Calculated properties

formula, symmetry, case, functional, theoretical lowest direct band-gap energy E_dir [eV]
(001) PbAgAsS₃ surface, "P2₁/c, monoclinic", t_film = 10.9 Å, HISS+SOC, 2.330